Computed values

According to r²SCAN+D3(BJ), a neutral Al-on-Ga antisite in GaAl7P8 in P3m1 (64-atom cell, from the pure elements) has a defect formation enthalpy ΔH_f of -0.4 eV. According to HSE, Mo substituting for Nb in PdNb2 in Fmmm (1-in-18 replacement) has a substitutional energy of 0.2 eV. At the DFT-LDA level, a (100)-oriented film of Zn4Pt2Ba (film thickness ~8 Å, plane indexed on the ordered lattice, Ga replacing the outermost Zn atoms) shows a work function φ of 3.9 eV. According to r²SCAN, Ni substituting for Pt in Sc4PtAu2Zn in R-3m (1 in 4) has a substitutional energy of 1.9 eV. At the GGA-PBEsol level, K substituting for Sr in AuIrSr2C in P4/mmm (1-in-12 replacement) shows a substitutional energy of 1.8 eV. At the evGW0@PBEsol level, CrSc2O6 in I-42m shows a theoretical band gap E_g of 4.3 eV. According to GGA-PBEsol, the Al3Co2Fe (110) surface in P4/mmm (6.0 Å thick film) (remark: doubtful) has a net magnetic moment μ of 0.4 Bohr magnetons per atom. According to MS-PBEl, Hf3CP in Cmcm has an electronic DOS in a window of about ±0.4 eV centered on the Fermi energy of 0.363 states/eV per atom.